Simulation summary

Np2Rh2In (P4/mbm), (100) surface, 3.7 Å film
functional: r²SCAN
surface energy γ: 1.17 J m-2

Ni3In4 (C2/m), (110) surface, 11.6 Å film
functional: HSE
remark: doubtful: it includes the strain energy of another functional's geometry
surface energy γ: 1.12 J m-2

tetragonal WRu3Si2 (tungsten ruthenium silicide) (P4/mmm, #123), (110) facet, 8.1 Å film
functional: rev-vdW-DF2
remark: doubtful: it includes the strain energy of another functional's geometry
surface energy γ: 2.51 J m-2

tetragonal Ru2BaBP (I4mm, #107), (100) facet, 8.0 Å film
functional: r²SCAN
surface energy γ: 1.68 J m-2

delta-Ni2Al3 (P-3m1, #164), (11-20) facet, 6.0 Å film
functional: r²SCAN
surface energy γ: 1.87 J m-2

Zr2ZnN (R-3m), (11-20) surface, 6.5 Å film
functional: r2SCAN+SOC
remark: doubtful: it includes the strain energy of another functional's geometry
surface energy γ: 1.92 J m-2

orthorhombic intermetallic UPt (Cmcm, #63), (001) facet, 6.0 Å film
functional: GGA-PBEsol
surface energy γ: 1.70 J m-2

tetragonal intermetallic CaScTiPt2 (I-4m2, #119), (100) facet, 6.6 Å film
functional: rev-vdW-DF2
surface energy γ: 1.51 J m-2

rhombohedral intermetallic BaRhCu2 (R3m, #160), (11-20) facet, 4.3 Å film
functional: r2SCAN+SOC
remark: doubtful: it includes the strain energy of another functional's geometry
surface energy γ: 1.05 J m-2

cubic TiMnRhGe (titanium manganese rhodium germanide) (F-43m, #216), (110) facet, 8.4 Å film
functional: PET-OMat-S (machine-learned potential)
surface energy γ: 1.80 J m-2

Ag4SnSb (P4/mmm), (110) surface, 7.8 Å film
functional: PET-OMAD-S (machine-learned potential)
surface energy γ: 0.48 J m-2

hexagonal intermetallic Ga3Bi (P63/mmc, #194), (10-10) facet, 11.4 Å film
functional: PBEsol+D3(BJ)
remark: doubtful: it includes the strain energy of another functional's geometry
surface energy γ: 0.77 J m-2

AlB2-type VB2 (P6/mmm), (10-11) surface, 3.9 Å film
functional: SevenNet-0 (machine-learned potential)
surface energy γ: 2.56 J m-2

tetragonal Cd5S4Se (I-4, #82), (100) facet, 9.3 Å film
functional: HISS+SOC
remark: doubtful: it includes the strain energy of another functional's geometry
surface energy γ: 0.82 J m-2

tetragonal TiSiO4 (P-421m, #113), (100) facet, 8.7 Å film
functional: TM
remark: doubtful: it includes the strain energy of another functional's geometry
surface energy γ: 1.08 J m-2

cubic intermetallic SrCaSn (F-43m, #216), (110) facet, 8.2 Å film
functional: HSE
surface energy γ: 0.60 J m-2

tetragonal intermetallic Ta5W4Pd (P4/mmm, #123), (101) facet, 12.7 Å film
functional: r2SCAN+SOC
remark: doubtful: it includes the strain energy of another functional's geometry
surface energy γ: 3.35 J m-2

trigonal BaV2F6 (barium vanadium fluoride) (P-31m, #162), (11-20) facet, 8.3 Å film
functional: GGA-PBEsol
remark: not the ground state
surface energy γ: 0.62 J m-2

tetragonal MoGaO4 (molybdenum gallium oxide) (I41md, #109), (110) facet, 6.9 Å film
functional: r²SCAN
surface energy γ: 1.11 J m-2

VO (R-3m), (11-20) surface, 9.2 Å film
functional: r²SCAN
remark: doubtful
surface energy γ: 0.31 J m-2

rhombohedral Ba2PdGe (barium palladium germanide) (R3m, #160), (11-20) facet, 6.7 Å film
functional: HSE
remark: doubtful: it includes the strain energy of another functional's geometry
surface energy γ: 0.55 J m-2

scheelite-type VDyO4, (001) facet, 8.3 Å film
functional: GGA-PBEsol
surface energy γ: 0.70 J m-2

B19 RhMo, (001) facet, 9.6 Å film
functional: HSE
remark: doubtful: it includes the strain energy of another functional's geometry
surface energy γ: 2.41 J m-2

rhombohedral intermetallic ScPt2Zn2Ga2 (R-3m, #166), (0001) facet, 13.8 Å film
functional: r²SCAN
surface energy γ: 1.30 J m-2